Simulation summary

* Si at the Σ5 (210)[001] symmetric tilt grain boundary in fcc Ir, 1.21 solute atoms per nm²: GGA-PBEsol (remark: the same calculation in r2SCAN missed its lab check) segregation energy from its most stable site in bulk Ir (negative if bound) (most stable site) -1.28 eV